DFT results

formula	system	functional	remark	vertical level above valence band of monoclinic ZrO2 (charge -1 to -2) [eV]	relaxation energy after the vertical transition (charge -1 to -2) [eV]	vertical level above valence band of monoclinic ZrO2 (charge -2 to -1) [eV]	relaxation energy after the vertical transition (charge -2 to -1) [eV]	mass-weighted displacement ΔQ between the charge states (-1/-2) [amu^½ Å]
O interstitial near the m-ZrO₂(001)/a-SiO₂ interface	2.4 Å into the monoclinic ZrO2 from interface 1, bonded to 1 O at charge +2, bonded to 1 Si + 1 Zr at charge -2	HSE06	one site in one model; a metastable level; the defect moves or rebonds away from this site; this method missed its lab check	3.72	1.71	0.57	1.43	3.5